SbAsTe3 [C2/m]; HSE06+D3; net magnetization: 0.0 μ_B/atom
ZnBe3Se3S [Pmn21]; DFT-r2SCAN; net magnetization: 0.0 μ_B/atom
monoclinic Rh2IrS4(001) surface [C2/m, no. 12]; r2SCAN+rVV10; E_surf: 1.3 J/m²
TlYSe2 [R-3m]; DFT-r2SCAN; D_calc: 6.43 g/cm3; energy above the convex hull of competing phases: -48 meV/atom; cohesive energy of the solid: 4.43 eV per atom; vs lab value: TlYSe2 (monoclinic): density = 6.34 g/cm³ (X-ray)
LiCuIn2S4 [I-4]; r2SCAN+rVV10; bulk modulus B: 58 GPa
orthorhombic CaZn(CO3)2 [Pmna, no. 53]; PBE0; volume per atom: 12 Å3/atom
tetragonal Ni3CuZn4(110) surface [P4/mmm, no. 123], nonmagnetic calculation; DFT-r2SCAN; WF: 4.6 eV
orthorhombic potassium sulfocyanide(112) surface; DFT-r2SCAN; E_surf: 0.1 J/m²